DFT results

Task: estimate the r2SCAN+rVV10 on rescaled rev-vdW-DF2 geometries result for S in place of one Al atom 4.0 Å below the Al-terminated Al3Ti(110) surface (remark: the same calculation in rev-vdW-DF2 missed its lab check on pure metals).
Answer: E_sub (S from H2S(g) − H2(g), Al to Al(s)) -0.37 eV

Q: What does RPBE on rescaled rev-vdW-DF2 geometries give for a substitutional C impurity at a lattice site 2.3 Å beneath the (111) surface of Pd (relaxed C position: off-site) (remark: the same calculation in rev-vdW-DF2 missed its lab check on pure metals)?
A: The substitutional incorporation energy (C supplied by gaseous CH4 minus 2 H2, displaced Pd going to crystalline Pd) is 2.41 eV and the ΔE_seg (this site minus the equivalent site at 4.5 Å depth) is -0.32 eV.

Q: What does BEEF-vdW on rescaled rev-vdW-DF2 geometries give for a substitutional W impurity at a lattice site 4.0 Å beneath the (110) surface of Rh (remark: the same calculation in rev-vdW-DF2 missed its lab check on pure metals)?
A: The substitution energy of W for Rh relative to bulk W and bulk Rh is -1.14 eV and the ΔE_seg (this site minus the equivalent site at 5.2 Å depth) is -0.08 eV.

Task: estimate the r2SCAN+rVV10 on rescaled rev-vdW-DF2 geometries result for the Ti_Nb defect 4.1 Å beneath the Si-terminated (10-12) surface of NbSi2 (remark: the same calculation in rev-vdW-DF2 missed its lab check on pure metals).
Answer: substitution energy of Ti for Nb relative to bulk Ti and bulk Nb 0.11 eV

Task: estimate the BEEF-vdW on rescaled rev-vdW-DF2 geometries result for a substitutional Sn impurity at a lattice site 2.2 Å beneath the (110) surface of Nb (remark: the same calculation in rev-vdW-DF2 missed its lab check on pure metals).
Answer: formation energy of substitutional Sn on the Nb site (relative to bulk solid α-Sn and Nb) -0.11 eV and ΔE_seg (this site minus the equivalent site at 4.6 Å depth) 0.48 eV

Q: What does r2SCAN+rVV10 on rescaled rev-vdW-DF2 geometries give for B in place of one Si atom in the top plane of the Si/Ti-terminated TiSi(210) surface (axes b < c < a) (remark: the same calculation in rev-vdW-DF2 missed its lab check on pure metals)?
A: The substitution energy of B for Si (B referenced to gas-phase BH3 minus 3/2 H2, Si to solid Si) is 0.23 eV and the ΔE_seg (this site minus the equivalent site at 5.0 Å depth) is 0.74 eV.

Q: What does r2SCAN+rVV10 on rescaled rev-vdW-DF2 geometries give for a substitutional As impurity at a lattice site 1.8 Å beneath the (100) surface of Cu (remark: the same calculation in rev-vdW-DF2 missed its lab check on pure metals)?
A: The substitution energy of As for Cu (As referenced to gas-phase AsH3 minus 3/2 H2, Cu to solid Cu) is -0.23 eV and the ΔE_seg (this site minus the equivalent site at 5.4 Å depth) is 0.20 eV.

Task: estimate the rev-vdW-DF2 result for the (10-11) face of ruthenium with one silicon atom incorporated substitutionally in its first atomic layer (remark: this method missed its lab check on pure metals).
Answer: substitution energy of Si for Ru relative to bulk Si and bulk Ru -1.79 eV and ΔE_seg (this site minus the equivalent site at 4.4 Å depth) -1.45 eV

Q: What does rev-vdW-DF2 give for substitutional Mg at the Ni site 0.5 Å below the Ni/Si-terminated NiSi(111) surface (b < a < c setting) (remark: this method missed its lab check on pure metals; a host atom moved far off its site)?
A: The ΔE for host + Mg(s) → host with Mg replacing one Ni + Ni(s, ferromagnetic) is 0.26 eV and the ΔE_seg (this site minus the equivalent site at 4.0 Å depth) is -2.18 eV.

Q: What does RPBE on r2SCAN geometries give for B substituting for Ta in amorphous Ta4N5 (averaged over sites) (remark: not checked against measurements; a learned potential made the glass)?
A: The substitution energy relative to bulk B and bulk Ta is 1.11 eV.

Q: What does BEEF-vdW on rescaled rev-vdW-DF2 geometries give for F_Ti defect at a depth of 4.5 Å in Si-terminated C49-TiSi2(021) (axes a < c < b, F relaxes off the site) (remark: the same calculation in rev-vdW-DF2 missed its lab check on pure metals; the real surface would probably be partly covered by its own adatoms)?
A: The substitution energy of F for Ti (F referenced to gas-phase HF minus ½ H2, Ti to solid Ti) is 4.28 eV.

Task: estimate the r2SCAN+rVV10 on rescaled rev-vdW-DF2 geometries result for Hf in place of one Si atom in the top plane of the Si-terminated IrSi(011) surface (axes b < a < c) (remark: the same calculation in rev-vdW-DF2 missed its lab check on pure metals).
Answer: substitution energy of Hf for Si relative to bulk Hf and bulk Si -0.08 eV

Task: estimate the r2SCAN+rVV10 on rescaled rev-vdW-DF2 geometries result for Cu in place of one Si atom 0.5 Å below the Si-terminated tetragonal WSi2(112) surface (remark: the same calculation in rev-vdW-DF2 missed its lab check on pure metals).
Answer: substitution energy of Cu for Si relative to bulk Cu and bulk Si 0.33 eV and ΔE_seg (this site minus the equivalent site at 4.4 Å depth) -1.28 eV

Task: estimate the r2SCAN result for Be substituting for Ta in amorphous Ta36Si14N50 (averaged over sites) (remark: not checked against measurements; a learned potential made the glass; only 1 site gave a value).
Answer: substitution energy relative to bulk Be and bulk Ta 0.35 eV

Q: What does RPBE on rescaled rev-vdW-DF2 geometries give for substitutional Ge on the Si site 4.5 Å below the Mo/Si-terminated (110) surface of tetragonal MoSi2 (remark: the same calculation in rev-vdW-DF2 missed its lab check on pure metals)?
A: The substitution energy of Ge for Si relative to bulk Ge and bulk Si is 0.71 eV.

Task: estimate the r2SCAN+rVV10 on rescaled rev-vdW-DF2 geometries result for Ga in place of one Ir atom in the top plane of the Ir(111) surface (remark: the same calculation in rev-vdW-DF2 missed its lab check on pure metals).
Answer: substitution energy of Ga for Ir (Ga referenced to gas-phase GaH3 minus 3/2 H2, Ir to solid Ir) -2.89 eV and ΔE_seg (this site minus the equivalent site at 4.4 Å depth) -1.05 eV

Task: estimate the r2SCAN+rVV10 on rescaled rev-vdW-DF2 geometries result for Sb substituting for one Ru atom at a depth of 4.2 Å in Ru/Si-terminated RuSi(110) (CsCl structure) (remark: the same calculation in rev-vdW-DF2 missed its lab check on pure metals).
Answer: substitution energy of Sb for Ru (Sb referenced to gas-phase SbH3 minus 3/2 H2, Ru to solid Ru) 4.84 eV

Q: What does PBEsol on r2SCAN geometries give for Hf on Ta's site in amorphous Ta36Si14N50 (mean over sites) (remark: not checked against measurements; a learned potential made the glass; only 1 site gave a value)?
A: The substitution energy relative to bulk Hf and bulk Ta is -0.62 eV.

Task: estimate the RPBE on r2SCAN geometries result for Al substituting for Ti in amorphous TiB2 (averaged over sites) (remark: not checked against measurements; a learned potential made the glass).
Answer: substitution energy relative to bulk Al and bulk Ti 1.87 eV

Q: What does r2SCAN+rVV10 on rescaled rev-vdW-DF2 geometries give for Zr in place of one Ir atom 2.3 Å below the Al/Ir-terminated IrAl(110) surface (remark: the same calculation in rev-vdW-DF2 missed its lab check on pure metals)?
A: The substitution energy of Zr for Ir relative to bulk Zr and bulk Ir is 0.84 eV and the ΔE_seg (this site minus the equivalent site at 4.4 Å depth) is -1.65 eV.

Task: estimate the r2SCAN+rVV10 on rescaled rev-vdW-DF2 geometries result for B in place of one Al atom 4.7 Å below the Al-terminated θ-CuAl2(001) surface (B relaxes off the site) (remark: the same calculation in rev-vdW-DF2 missed its lab check on pure metals; run without spin, though it may be magnetic).
Answer: substitution energy of B for Al (B referenced to gas-phase BH3 minus 3/2 H2, Al to solid Al) 0.91 eV

Q: What does rev-vdW-DF2 give for the O_Pt defect 1.0 Å beneath the Si-terminated (011) surface of PtSi (shortest axis b, longest axis c, oxygen relaxes out of the lattice site) (remark: this method missed its lab check on pure metals)?
A: The E_sub (O from H2O(g) − H2(g), Pt to Pt(s)) is 0.42 eV and the ΔE_seg (this site minus the equivalent site at 4.0 Å depth) is -0.67 eV.

Task: estimate the rev-vdW-DF2 result for substitutional Br at the Al site 4.3 Å below the Al/Rh-terminated RhAl(110) surface (remark: this method missed its lab check on pure metals).
Answer: substitution energy of Br for Al (Br referenced to gas-phase HBr minus ½ H2, Al to solid Al) 5.84 eV

Task: estimate the RPBE on rescaled rev-vdW-DF2 geometries result for the CoSi2(110) slab with one I atom substituted at the Si site 1.9 Å below its Co/Si-terminated surface (remark: the same calculation in rev-vdW-DF2 missed its lab check on pure metals).
Answer: substitution energy of I for Si (I referenced to gas-phase HI minus ½ H2, Si to solid Si) 3.81 eV and ΔE_seg (this site minus the equivalent site at 3.8 Å depth) -0.21 eV